Task: estimate the DFT (r2SCAN) result for Ti3NbC4 [R-3m].
Answer: formation energy from the elements -0.98 eV per atom

Q: What does MACE-MPA-0 (machine-learned potential) give for KGaSiS$_{4}$ [I$\bar{4}$, #82]?
A: The formation energy from the elements is -0.87 eV per atom.